Computed values

gaseous (SiF3)2O⁺, doublet, cation of: hexafluorodisiloxane | ωB97X-D3(BJ) | Hirshfeld spin on each Si 0.03 | spin population (Hirshfeld) of the oxygen atom 0.85